First-principles data

Formula	System	Functional	Remark	Core-level Al 2p3/2 binding energy (from the Fermi level, calibrated to one measured line) [eV]	Core-level Al 2p3/2 binding-energy shift (relative to the substrate's own line) [eV]
clean Al(111)	surface Al atom (bonded to 9 Al, and to F of the adsorbate; 0.3 Å above the adsorbate-free surface's top heavy atom; one of 3 alike) beside intact adsorbed MoF6, coverage 0.91 per nm²	RPBE ΔSCF on r2SCAN+rVV10 geometries	its lab check passed, but had no case like this; at best metastable, as a reacted form is lower	73.18	0.53